We ran PBEsol on rescaled r2SCAN geometries on a free-standing 0.43 nm diameter [0001] nanowire of WC in P-6m2 (4 atoms per repeat, as W2C2) (remark: this method missed its lab check on elements' work functions; partly reconstructed from the ideal cut) and found that its Φ is 4.93 eV. When Re/1H-NbS2 monolayer with one upper-face S monovacancy (one Re atom, no substrate) (where it lands from above, in a periodic sheet of 47 atoms) is calculated with rev-vdW-DF2, the electron work function at the surface on the atom's side is 5.90 eV. We ran rev-vdW-DF2 on a cyclopentadienylrhodium (RhCp) adlayer on Rh(100) (1.82 nm² cell) (remark: at best metastable in rev-vdW-DF2; lies above a mixture of thinner and denser layers in rev-vdW-DF2) and found that its Φ at 5.0 adsorbates per nm² is 4.13 eV and its mean Bader charge per adsorbate at 5.0 per nm² is -0.03 e. We ran r2SCAN on a suspended 0.58 nm diameter [2-1-10]-oriented nanowire of tantalum heminitride (Ta2N) in P-3m1 (6 atoms per repeat, as Ta4N2) (remark: this method missed its lab check on elements' work functions; magnetic here, unlike the bulk, perhaps spuriously) and found that its Φ is 3.70 eV. We ran RPBE//r2SCAN+rVV10 on initially unpassivated tantalum (110) surface with oxygen adsorbed to an areal density of 1.1 atoms/nm² (0.92 nm² cell) (remark: r2SCAN+rVV10 missed its lab check on level shifts) and found that its electron work function is 4.50 eV and its shift in work function (ΔΦ) caused by the surface modification is -0.13 eV. We ran rev-vdW-DF2//r2SCAN+rVV10 on a clean ZrN(100) slab (0.84 nm² cell) and found that its electron work function is 2.72 eV. We ran rev-vdW-DF2//r2SCAN+rVV10 on initially unpassivated niobium (110) surface with nitrogen adsorbed to an areal density of 6.5 atoms/nm² (0.92 nm² cell) (remark: a rebuilt layer, which a real surface needn't reach; r2SCAN+rVV10 missed its lab check on level shifts) and found that its electron work function is 4.38 eV and its shift in work function (ΔΦ) caused by the surface modification is -0.34 eV. When a free-standing (110) slab, 0.36 nm thick, of ScAl2 in Fd-3m (3 atomic layers, both faces Al-terminated) is calculated with PBEsol on rescaled r2SCAN geometries (remark: this method missed its lab check on elements' work functions), the Φ is 4.27 eV. When a suspended 1.02 nm diameter [110]-oriented nanowire of tantalum(III) nitride (TaN) in Fm-3m (24 atoms per repeat, as Ta12N12) is calculated with r2SCAN (remark: this method missed its lab check on elements' work functions; magnetic here, unlike the bulk, perhaps spuriously), the Φ is 4.11 eV. We ran RPBE//r2SCAN+rVV10 on initially unpassivated gold (111) surface with chlorine adsorbed to an areal density of 20.6 atoms/nm² (0.87 nm² cell) (remark: a lower structure may exist; a rebuilt layer, which a real surface needn't reach; r2SCAN+rVV10 missed its lab check on level shifts) and found that its electron work function is 6.56 eV and its shift in work function (ΔΦ) caused by the surface modification is 1.57 eV. We ran r2SCAN on a free-standing 0.41 nm thick (112) film of Pt2Si in I4/mmm (2 atomic layers) (remark: this method missed its lab check on elements' work functions) and found that its Φ is 5.46 eV. We ran RPBE on rescaled r2SCAN geometries on a suspended 0.49 nm diameter [2-1-10]-oriented nanowire of Al3Pt2 in P-3m1 (5 atoms per repeat, as Al3Pt2) (remark: this method missed its lab check on elements' work functions; partly reconstructed from the ideal cut) and found that its Φ is 3.97 eV. When a free-standing (110) slab, 1.86 nm thick, of cobalt monosilicide (CoSi) in P213 (36 atomic layers, both faces Si-terminated and cut 0.58 Å above the next Co/Si layer) is calculated with RPBE on rescaled r2SCAN geometries (remark: this method missed its lab check on elements' work functions), the Φ is 4.90 eV. We ran RPBE on rescaled r2SCAN geometries on a suspended 0.94 nm diameter [001]-oriented nanowire of HfAl3 in I4/mmm (D022 structure, 36 atoms per repeat, as Al27Hf9) (remark: this method missed its lab check on elements' work functions; partly reconstructed from the ideal cut; a lower structure may have been missed) and found that its Φ is 3.98 eV. When a free-standing (001) slab, 0.59 nm thick, of tantalum monoarsenide (TaAs) in I41md (4 atomic layers, unlike faces with the top one Ta-terminated, with 8.4 N atoms/nm² adsorbed in an ordered layer on the top face) is calculated with RPBE on rescaled r2SCAN geometries (remark: this method missed its lab check on elements' work functions), the average work function of the top and bottom surfaces is 5.66 eV. When the atomic-H-covered Al/Cu-terminated η2-CuAl(001) surface (axes b < c < a) (1.23 nm² cell) is calculated with rev-vdW-DF2 (remark: lies above a mixture of thinner and denser layers in rev-vdW-DF2), the Φ at 10.6 adsorbates per nm² is 5.27 eV and the mean Bader charge per adsorbate at 10.6 per nm² is -0.61 e.